Mo2O3 (space group R-3c), (10-17) surface by r²SCAN → work function 4.8 eV
YCrO4 (space group I4_1/a, No. 88) by HSE → calculated band gap 1.9 eV
NiCoO3 (space group R-3, No. 148) by r²SCAN → bulk modulus 241 GPa
Ce2Ta3O8Se2 (010) surface (space group Pnnm, No. 58) by r²SCAN → adsorption energy of F by r2SCAN -2.41 eV
IrB (space group P-6m2, No. 187), aluminum interstitial defect (Al_i) by r²SCAN → voltage for one added Al atom -0.11 V, volume that one added Al atom takes up 21.1 Å³, change of the cell's net moment with one Al atom added 0.00 μB
ZrBe (space group Pm-3m, No. 221) by r²SCAN → energy of formation -0.1 eV per atom
Ba4ZrTi3O12 (space group R3m, No. 160) by HSE → volume 13 Å³ per atom
Li7Nb12O24 (001) surface (space group P-1, No. 2) by RPBE → adsorption energy of H by RPBE 0.189 eV
ZrNiAl-type ScRuSi by r²SCAN → shear modulus 108 GPa, Young's modulus 267 GPa
PbGe3S4 (space group Pm, No. 6) by r²SCAN → calculated band gap 1.1 eV
ferroelectric perovskite CdTiO3 (100) surface (space group Pna2_1, No. 33) by r²SCAN+rVV10 → surface energy 1.3 J/m²
Pr2HoSi2 (space group P4/mbm), (111) surface by r²SCAN → surface energy 1.2 J/m²
Y2GaTe (space group P6_3/mmc, No. 194) by r²SCAN+rVV10 → bulk modulus 61 GPa
Zr4AgN2 (space group Cmcm, No. 63) by r²SCAN → volume 16 Å³ per atom
Bi8VSb7O32 (space group P-1) by r²SCAN → density 8.19 g/cm³, energy above competing phases 25 meV/atom, cohesive energy 4.27 eV/atom
Mg56Si7CN48 (space group F222, No. 22) by HSE → calculated band gap 2.7 eV
YRh4Ga3 (space group P4/mmm, No. 123) by r²SCAN → density 9.80 g/cm³, energy above competing phases 90 meV/atom, cohesive energy 5.03 eV/atom, states at Fermi level 0.30 per eV per atom
BaAg5 (11-21) surface (space group P6/mmm, No. 191), slab: large by RPBE (remark: relaxed again to a volume 9% larger than its try's) → adsorption energy of H by RPBE 0.062 eV
Sr2Hf7O16 (space group R-3, No. 148) by PBE0 → calculated band gap 6.9 eV
Zr2TiO6 (space group P4_2/mnm, No. 136), zirconium-site praseodymium (Pr_Zr) by r²SCAN, against HSE06's band edges → defect's donor level, below the conduction-band bottom 3.84 eV, defect's acceptor level, above the valence-band top 0.52 eV, defect's deepest level, from the nearer band edge 0.52 eV
ZrCoGa (space group Imma, No. 74), neutral vacancy on the zirconium sublattice (V_Zr), Zr-rich by r²SCAN → defect formation energy 2.2 eV
AuI3 (space group P2_1/c, No. 14) by r²SCAN+rVV10 → density 6.47 g/cm³, energy above competing phases -22 meV/atom, cohesive energy 2.09 eV/atom
Bi3SbS6 (10-3) surface (space group P2_1/m, No. 11) by r²SCAN → surface energy 0.2 J/m²
Ba3Ru2O9 (space group R-3c, No. 167), bands: r2scan, kelvin: 600 by r²SCAN+DMFT on the frontier bands at 600 K, paramagnetic → paramagnet's gap by DMFT on the frontier bands 1.9 eV, paramagnet's lasting local moment along one axis by DMFT on the frontier bands 2 μB